Calculated properties

With DFT-r2SCAN, we obtain for an In atom (bonded to 5 O; 3.72 Å from the defect) at interstitial H (charge -1; as H on metal; nearest metals In at 1.9 Å, In at 2.0 Å, In at 3.6 Å, In at 3.7 Å and In at 3.7 Å) in a-InGaZnO$_{4}$ (low density, 5.53 g/cc) (remark: not checked against measurements; a learned potential made the glass; usually not the lowest form at this charge; without the cell's charged background, about 0.2 eV higher per unit of positive charge; with the core hole its sign may differ) an initial-state In 1s core-level binding energy shift relative to the In average in the defect-free film of 0.19 eV and an initial-state chemical shift of the In 1s XPS binding energy from the same atom's defect-free value of -0.20 eV.